Simulation summary

According to DD-RSH-CAM, Sb<sub>S</sub> in wurtzite CdS has a r<sub>min</sub>(Sb–Cd), charge state q = -1 of 2.69 angstrom and a Δr(Sb) from the lattice site, q = -1 of 0.02 angstrom.